Task: estimate the hybrid DFT (HSE06) result for hexagonal YPdP (space group P6₃/mmc, hexagonal) (+3% (0001) biaxial strain).
Answer: strain energy Es 30.72 meV/atom and mean in-plane stress σ∥ (positive = tensile) 8.284 GPa